A neutral aluminum vacancy defect (site 1 of 5) in tetragonal Ag<sub>3</sub>Al<sub>5</sub> [P4mm, no. 99] (Al-rich case, periodic cell with 32 atoms) was studied in r2SCAN meta-GGA (remark: doubtful), where its defect formation enthalpy ΔH<sub>f</sub> equals 0.69 eV.

Within SevenNet-0 (machine-learned potential), trigonal NiPd<sub>2</sub>Sc<sub>3</sub> [P-3m1, no. 164] is found to have a shear modulus (VRH average) of 14.19 GPa, a Hill-averaged Young's modulus of 40.88 GPa, an elastic constant C<sub>11</sub> of 139.1 GPa, an elastic constant C<sub>12</sub> of 106.2 GPa, an elastic constant C<sub>13</sub> of 98.91 GPa and an elastic constant C<sub>33</sub> of 149.6 GPa.